First-principles data

At the r2SCAN+rVV10 level, a substrate-free HfO₂ film 2 cation layers thick, cut parallel to the (001) plane of the tetragonal P42/nmc crystal (indexing cell: 3.6 × 3.6 × 5.2 Å, in-plane lattice: relaxed, reference area: as cut, surfaces: bare, symmetry: fixed) (remark: not checked against measurements; keeps its phase only while its symmetry is held) shows a mean bond length of O bound to 2 cations (at the surface) of 1.95 Å, a mean Bader charge of O bound to 2 cations (at the surface) of -1.22 e, a mean bond length of O bound to 4 cations (at the surface) of 2.21 Å and a mean Bader charge of O bound to 4 cations (at the surface) of -1.37 e. At the r2SCAN+rVV10 level, a slab model of the antipolar orthorhombic Pbca Hf₀.₅Zr₀.₅O₂ (100) surface (free-standing, 3 cation layers) (clean slab, Hf and Zr on alternating planes, indexed to a 10.0 × 5.2 × 5.1 Å bulk cell) (remark: not checked against measurements; it may have no barrier to the lower form; only metastable) shows a mean bond length of O bound to 2 cations (at the face with the lower vacuum level) of 1.98 Å, a mean Bader charge of O bound to 2 cations (at the face with the lower vacuum level) of -1.23 e, a mean bond length of O bound to 4 cations (at the face with the lower vacuum level) of 2.23 Å and a mean Bader charge of O bound to 4 cations (at the face with the lower vacuum level) of -1.37 e. According to r2SCAN+rVV10, an unsupported (011) nanosheet comprising 8 cationic layers of m-ZrO₂ (P21/c) (-3% in-plane biaxial strain, unpassivated) (remark: not checked against measurements) has a mean bond length of O bound to 2 cations (at the surface) of 1.99 Å, a mean Bader charge of O bound to 2 cations (at the surface) of -1.24 e, a mean bond length of O bound to 3 cations (at the surface) of 2.13 Å and a mean Bader charge of O bound to 3 cations (at the surface) of -1.33 e.